asymmetric GB with boundary planes (-1 0 -2) and (-3 0 -1) and misorientation angle 38° in C54-structured TiSi2, with a the shortest axis and c the longest by RPBE (remark: not checked against measurements) -> GB energy 1.22 J/m²
Σ59 (7-13)[11-2] symmetric tilt CSL boundary in Cu (fcc) by RPBE (remark: the same calculation in r2SCAN missed its lab check) -> GB energy 0.828 J/m²
the Σ3 (552)/(112)[1-10] asymmetric tilt grain boundary in CsCl-type IrAl by GGA-PBEsol (remark: not checked against measurements) -> GB energy 1.487 J/m²
Σ31 (7-32)[11-2] symmetric tilt grain boundary in bcc Ta by r²SCAN (remark: this method missed its lab check) -> GB energy 1.284 J/m², areal excess volume 0.21 angstrom
fcc Ag Σ13(320)/[001] STGB by r²SCAN (remark: this method missed its lab check) -> GB energy 0.49 J/m², areal excess volume 0.27 angstrom
Σ11 (113)[1-10] symmetric tilt grain boundary in CsCl-type NiAl by r²SCAN (remark: not checked against measurements) -> GB energy 1.142 J/m², areal excess volume 0.30 angstrom
asymmetric 48.2° grain boundary (5 -7 1)/(-1 -1 1) (Σ15) in fcc Rh by GGA-PBEsol (remark: not checked against measurements; a lower structure may exist) -> GB energy 1.59 J/m²
Σ3 [1-10] (11-1)/(-1-15) asymmetrical tilt grain boundary in diamond-structure silicon by r²SCAN (remark: not checked against measurements; a lower structure may exist) -> GB energy 0.721 J/m², volume expansion per unit grain boundary area 0.37 angstrom
the Σ3 (771)/(113)[1-10] asymmetric tilt grain boundary in fcc Ir by RPBE (remark: the same calculation in r2SCAN missed its lab check) -> GB energy 0.917 J/m²
C11b WSi2 grain boundary (asymmetric, 39°, planes (2 -1 2)/(3 -7 14)) by GGA-PBEsol (remark: not checked against measurements; a lower structure may exist) -> GB energy 2.36 J/m²
the asymmetric 27.8° grain boundary (2 -8 7)/(-10 4 1) (Σ13) in fcc Al by RPBE (remark: not checked against measurements; sensitive to the k-points) -> GB energy 0.46 J/m²
Σ27 (115)[1-10] symmetric tilt grain boundary in rock-salt TaC by GGA-PBEsol (remark: not checked against measurements) -> GB energy 2.135 J/m²